Computed values

With r2SCAN + one-dimensional multiphonon theory with HSE06 coupling, we obtain for aluminum-site lead in sapphire (alumina) (total magnetic moment 0 μB for q = +1 and 1 μB for q = 0) (remark: such values missed their lab check badly, and real capture can be far faster) a direct multiphonon-emission cross section for valence-band hole capture at room temperature, q = 0 of 1.2e-21 cm².
Calculations on In on Hf's site next to Lu on Hf's site in monoclinic HfO2 (space group P21/c) (net spin 0 μB at charge 0 and 1 μB at charge -1) with HSE06 + one-dimensional multiphonon theory (remark: one charge is never the lowest (negative U); the carrier changes its orbital on the way; one vibration describes it poorly; the host also self-traps holes; other routes probably dominate; such values missed their lab check badly, and real capture can be far faster) yield a direct multiphonon-emission cross section for valence-band hole capture at room temperature, q = -1 of 1.8e-19 cm², a direct multiphonon-emission cross section for valence-band hole capture at 150 K, q = -1 of 1.5e-24 cm², a direct multiphonon-emission cross section for valence-band hole capture at 450 K, q = -1 of 1.3e-17 cm², a nonradiative hole capture coefficient at room temperature, direct multiphonon emission, for a centre initially in charge state -1 of 1.2e-12 cm³/s and an activation energy of the hole capture cross section near 300 K for charge state -1 of 0.33 eV.
With r2SCAN + one-dimensional multiphonon theory with HSE06 coupling, we obtain for Be on Ga's site next to a vacancy of As in zinc-blende GaAs (space group F-43m) (net spin 1 μB at charge +1 and 0 μB at charge 0, in a metastable form at charge +1 and 0) (remark: one charge is never the lowest (negative U); one vibration describes it poorly; one charge would lose its carrier to a band; from an extrapolated curve; such values missed their lab check badly, and real capture can be far faster) a direct multiphonon-emission cross section for valence-band hole capture at room temperature, q = 0 of 3.2e-19 cm².
Calculations on gallium-site magnesium adjacent to gallium-site beryllium in alpha-gallium nitride (total magnetic moment 1 μB for q = -1 and 0 μB for q = -2) with r2SCAN + one-dimensional multiphonon theory with HSE06 coupling (remark: the pair isn't bound at some charges; from an extrapolated curve; near or past the s-wave limit, so it only shows fast capture; such values missed their lab check badly, and real capture can be far faster) yield a direct multiphonon-emission cross section for valence-band hole capture at room temperature, q = -2 of 1.1e-13 cm².